{"compound": "Cs2 Hf1 Na2 Te4", "space_group": "C222", "method": "DFT (r2SCAN)", "volume [Å³ per atom]": 44.4}
{"compound": "Co2 Ga1 Mn4 Si1", "space_group": "P-4m2", "system": "-1.2% biaxial strain parallel to (001)", "method": "DFT-PBEsol", "remark": "doubtful", "volume [Å³ per atom]": 10.9}
{"compound": "MgP2O6", "space_group": "P-31m", "method": "MACE-MPA-0 (machine-learned potential)", "volume [Å³ per atom]": 8.9}
{"compound": "Al4 As1 In1 P1 Sb3", "space_group": "P1", "system": "P1 ordered phase, 80% dissimilar pairs", "method": "PET-OMAD-S+D3(BJ) (machine-learned potential)", "volume [Å³ per atom]": 25.8}